Calculated properties

| Compound | Space group | Case | Theory | Remark | Result |
|---|---|---|---|---|---|
| Fr2TlScCl6 | Fm-3m | - | PET-MAD-S 1.6+D3(BJ) (machine-learned potential) | - | cell volume per atom 33.2 Å³/atom |
| AgCu5Sn2 | Amm2 | - | MACE-MPA-0 (machine-learned potential) | - | lowest optical phonon frequency at Γ (imaginary shown as negative) 54.40 cm-1 |
| β-molybdenum digermanide | I4/mmm, tetragonal | +1.5% shear strain between [001] and [100] | PET-MAD-S 1.6 (machine-learned potential) | - | lowest optical phonon frequency at Γ (imaginary shown as negative) 182.0 cm-1 |
| Cs4In4PoTe3 | I4mm | - | PET-MAD-S 1.6 (machine-learned potential) | - | cell volume per atom 44.1 Å³/atom |
| RbNa2CuO2 | I4/mmm | on the lattice of CsNa2CuO2 | DFT-PBEsol | - | average electronic part of the relative permittivity 3.558; long-wavelength refractive index n∞ averaged over polarisation directions 1.886; double refraction (ne − no) 0.039; lowest optical phonon frequency at Γ (imaginary shown as negative) -25.92 cm-1 |
| trigonal LaS3Zn2 | P-3m1, trigonal | - | PET-OMat-S (machine-learned potential) | doubtful: it relaxed to a cell whose proportions differ from the given one's by over 8% | ΔHf -0.95 eV atom⁻¹ |
| monoclinic CuIr2Rh2 | Cm, monoclinic | at 10 GPa | DFT-r2SCAN | without LO-TO splitting | highest optical phonon frequency at Γ 241 cm-1 |
| orthorhombic Hg4SSe3 | Pmmm, orthorhombic | - | DFT-HSE06 | - | lowest optical phonon frequency at Γ (imaginary shown as negative) -156.6 cm-1 |
| Ba2Bi2O2TeS2 | C2/m | - | DFT-HSE06 | doubtful: the cell and its end members may not have kept one structure | ΔE_mix vs. C2/m Ba2Bi2O2S3 and C2/m Ba2Bi2O2Te3 25.87 meV atom⁻¹ |
| tetragonal AgBr4CoCu | I-4, tetragonal | +3% uniaxial strain along [110] | DFT-r2SCAN | - | lowest optical phonon frequency at Γ (imaginary shown as negative) 34.74 cm-1 |
| tetragonal perovskite strontium hafnate | - | +1.5% biaxial strain in the (110) plane | DFT-r2SCAN | - | lowest optical phonon frequency at Γ (imaginary shown as negative) -66.24 cm-1; average electronic part of the relative permittivity 4.082; long-wavelength refractive index n∞ averaged over polarisation directions 2.020 |
| δ1-molybdenum mononitride | - | - | MS2 | - | mean density of states in a window of roughly ±0.2 eV centred on EF 0.549 states/eV per atom; average electron speed at the Fermi level 6.352 10⁵ m/s |